First-principles data

* Al8P6Te3 in P3m1: HSE06 calculated least direct gap 0.94 eV, calculated band gap with spin-orbit coupling 0.76 eV
* Zn2GaPN4 in P21: r2SCAN shear modulus 107 GPa, Young's modulus 272 GPa
* Zn2GeSiP4 in I-4: the study of doping limits (r2SCAN, against HSE06's band edges) n-type doping limit below the conduction-band bottom 0.09 eV, p-type doping limit above the valence-band top -0.05 eV
* Bi4LiNa3Se8 in R-3m: r2SCAN+rVV10 formation energy -0.84 eV/atom
* F8Fe8Mg3O32S8Ti in P1: r2SCAN+U (remark: the magnetic order is undecided) net magnetic moment 0.03 μB/atom
* (10-10) AlGa2Ni3 surface in P-6m2, no spin: r2SCAN surface energy 1.72 J/m2
* (133) B4Nd2Ru5 surface in Fmmm: r2SCAN work function 3.67 eV
* Sc6Ni16Ge7 in Fm-3m, (311) surface: r2SCAN surface energy 1.99 J/m2
* CsF4Gd in Pnma, temperature: 800: self-consistent phonons (a learned potential corrected by r2SCAN, on DFT's structure as the potential relaxed it when warm) lowest static frequency in the superlattice at 800 K by SCPH in a potential corrected to r2SCAN 25 cm⁻¹, static frequency of the softest mode that doubles the cell at 800 K by SCPH in a potential corrected to r2SCAN 31 cm⁻¹, static frequency of the lowest optical mode at Γ at 800 K by SCPH in a potential corrected to r2SCAN 25 cm⁻¹, anharmonicity σ, with zero-point motion, at 800 K by SCPH in a potential corrected to r2SCAN 0.44, volume at 800 K by SCPH in a potential corrected to r2SCAN 17.52 Å³ per atom, vibrational free energy at 800 K by SCPH in a potential corrected to r2SCAN -231.5 meV per atom
* Zr2Si2SbTe in P21/m: r2SCAN calculated band gap 0.00 eV
* (10-14) BaLaS2 surface in R-3m: r2SCAN work function 1.75 eV
* RbSc(CO3)2 in R-3: HSE06 calculated band gap 5.44 eV
* Ba2BiLiSr2Te3 in P63/mmc: HSE06 calculated band gap 1.30 eV
* (100) CuGaO2 surface in Pna21, slab: large: the study of adsorption in HSE06 (starting from r2SCAN's structures) adsorption energy of CO by HSE06 -1.00 eV
* (110) Al4ScTi surface in F-43m: r2SCAN work function 4.38 eV
* Sr2ThIr8PbGe6Si2 in P4/mmm: PBEsol net magnetic moment 0.00 μB/atom
* LaRu2Si in I41/amd: r2SCAN+rVV10 density 8.14 g/cm³, energy above competing phases 26 meV/atom, cohesive energy 6.21 eV/atom, states at Fermi level 0.53 per eV per atom
* LaScTh2 in P4/mmm: r2SCAN density 8.54 g/cm³, energy above competing phases 90 meV/atom, cohesive energy 4.87 eV/atom, states at Fermi level 1.44 per eV per atom
* (010) AsCaNaO4 surface in Cmcm: HSE06, with the vacuum from r2SCAN+rVV10 electron affinity by HSE06 at the most stable face 2.75 eV
* half-Heusler LiMgSb in F-43m: r2SCAN+rVV10 calculated band gap 1.47 eV
* RuSiY in Pnma: r2SCAN formation energy -0.87 eV/atom
* N35Ti29 in P-1: OFR2 density 4.90 g/cm³, states at Fermi level 0.28 per eV per atom
* (110) Er2RhSi3 surface in Fmmm: r2SCAN+rVV10 work function 4.10 eV
* CsRb2Br2Cl in I4/mmm: r2SCAN+rVV10 bulk modulus 16 GPa
* La4O19Pt6 in I23: r2SCAN net magnetic moment 0.07 μB/atom
* BeSiP2 in Pna21: HSE06 calculated band gap 1.88 eV
* (010) wolframite-type NiO4W surface: r2SCAN+U surface energy 0.78 J/m2
* Si4SrY3 in Pmmn: r2SCAN+rVV10 formation energy -0.81 eV/atom
* B3 OZn: the study of doping limits (r2SCAN, against HSE06's band edges) n-type doping limit below the conduction-band bottom -2.05 eV, p-type doping limit above the valence-band top -0.01 eV
* W4GeSi5 in Pmma: r2SCAN shear modulus 191 GPa, Young's modulus 451 GPa
* Li4Mo7O32OsPr4 in P1: r2SCANh (remark: 4f moments left out; the magnetic order is undecided) net magnetic moment 0.04 μB/atom
* (20-21) GaMo5 surface in P-3m1: r2SCAN surface energy 2.77 J/m2